Calculated properties

[G₀W₀@r2SCAN, with spin-orbit coupling where it matters, averaged at 300 K, over all directions] InZnAgSe3 [Cm]: mean hole mass by G0W0 = 0.653 mₑ
[r2SCANh] Ba3ZnNb2O9 (barium zinc niobate) [P-3m1]: electronic permittivity = 4.50, lowest optical vibration at Γ = 97 cm⁻¹, highest vibration at Γ, with the longitudinal shift = 804 cm⁻¹
[r2SCAN+rVV10] Tl3VSe4 [I-43m]: shear modulus = 9 GPa, Young's modulus = 24 GPa
[derived from AMSET without the carriers' screening of phonons (r2SCAN's bands fitted to HSE06's, with spin-orbit coupling), and from the phonons' Boltzmann equation (r2SCAN+rVV10)] chalcopyrite MgSiAs2 [I-42d]: peak figure of merit with electrons at 900 K for the lattice scaled from 300 K = 0.261
[r²SCAN] inverse trirutile Cr2TeO6: free path beyond which half of the heat is carried at 300 K by the Boltzmann equation in r2SCAN = 123.6 nm, share of the heat-carrying phonons' scattering that is by four-phonon collisions at 300 K by the Boltzmann equation in r2SCAN = 3.0 %
[r²SCAN] Cd2SiO5 [Imm2], (110) surface: surface energy = 0.91 J/m²
[r²SCAN] Sr2Mg16In [R3m]: formation energy = -0.08 eV per atom
[Boltzmann equation in r2SCAN] Pr2SiO4CN2 [P-1]: share of the lattice thermal conductivity that is tunnelling between modes at 300 K by the Boltzmann equation in r2SCAN = 17.03 %, ratio of the best direction's lattice thermal conductivity to the worst's at 300 K by the Boltzmann equation in r2SCAN = 1.83, lattice thermal conductivity in r2SCAN at 300 K in the worst direction = 1.70 W/(m K), mean width of the phonons, as a share of their frequency, at 300 K by the Boltzmann equation in r2SCAN = 3.36 %, mean lattice thermal conductivity at 300 K by the Boltzmann equation in r2SCAN = 2.46 W/(m K)